First-principles data

According to r2SCAN, hexagonal PaIr3B2 (P6/mmm) has an energetic preference for ferromagnetism over the lowest-lying alternative ordering of -6 meV per magnetic atom.
At the r2SCAN level, RuO2 (Pa-3) shows a maximum local moment m_max of 0.57 μB, a magnetization of 0.00 T, an absolute spin polarisation at the Fermi level of 0.00 % and an energetic preference for ferromagnetism over the lowest-lying alternative ordering of -6 meV per magnetic atom.
At the r2SCAN level, tetragonal CaMn3O4 (I-42m) shows a shear modulus μ of 22 GPa and a Young's modulus (Y) of 61 GPa.
According to r2SCAN, monoclinic Ba2WPN5 (P21/m) has a formation energy per atom of -1.0 eV atom⁻¹.
At the r²SCAN+rVV10 level, In2MoO6 (P2/c) shows a calculated minimum direct energy gap of 2.64 eV.
At the r2SCAN level, the (10-11) hexagonal CaNi2 surface (P6/mmm) (nonmagnetic calculation) shows an electron work function of 3.9 eV.
At the r2SCAN level, orthorhombic CoPd11Si6 (Amm2) shows a K_0 of 183 GPa.
At the r²SCAN+U level, monoclinic NbV2O6 (C2/m) shows a ρ of 4.36 g/cm³, an E_compound − E_competing phases of 12 meV/atom and a DOS at E_F of 0.28 per eV per atom.
According to r²SCAN+rVV10, VSnAs2 (P3) has a ρ of 6.57 g/cm³, an E_compound − E_competing phases of 68 meV/atom, an energy of cohesion of 3.94 eV atom⁻¹ and a DOS at E_F of 0.38 per eV per atom.
According to r2SCAN, orthorhombic WMoN4 (Imm2) has a magnetization M of 0.0 μB per atom.
According to G₀W₀@r²SCAN, orthorhombic GeSe (Pmn21) (start: r²SCAN, carriers: electrons) has a G₀W₀ conduction-band effective mass in the light-mass direction of 0.19 m0, a G₀W₀ conduction-band effective mass in the heavy-mass direction of 0.37 m0, an assured conduction-band density of states effective mass in the G0W0 approximation of 0.30 m0, a N_v*K* (electrons, G_0W_0) of 1.5 and an assured n-type complexity factor calculated with G0W0 of 1.3.
At the r²SCAN+U+rVV10 level, delafossite CuFeO2 (R-3m) shows a formation energy per atom of -1.3 eV atom⁻¹. In experiments on it, the formation enthalpy is -127.3 kcal/mol (single crystal, 298 K).